Computed values

r²SCAN+D3(BJ)-ATM predicts that AsF2H8P (space group Cm) (remark: doubtful: it includes the strain energy of another functional's geometry) has a ΔH_mix relative to H4PF (P63mc) and H4AsF (P63mc) of 0.133 meV per atom.